Simulation summary

Within WC, Ti2ZrSr3O9 in P-3m1, trigonal (+2.25% shear strain between [11-20] and [0001]) is found to have a theoretical direct band gap of 2.357 eV.